| Crystal | Case | Functional | Remark | Result |
|---|---|---|---|---|
| an O vacancy with added N near the interface of amorphous Al2O3 on amorphous InGaZn4O7 | 2.2 Å into the amorphous InGaZn4O7 from interface 1 | HISS | one site in one model; the same calculation in HSE06 missed its lab check | transition level above valence band of amorphous InGaZn4O7 (0/-1) 2.32 eV |
| H-decorated O vacancy near the interface of amorphous HfO2 on amorphous InGaZn4O7 | in the amorphous InGaZn4O7, 0.1 Å away from interface 2 | TASK | one site in one model; the glass itself may hold the carrier; the passivant doesn't stay bonded at the defect; includes a wider rearrangement of the stack; its depth differs with its charge; the same calculation in HSE06 missed its lab check | transition level above valence band of amorphous InGaZn4O7 (+3/+1) 2.16 eV |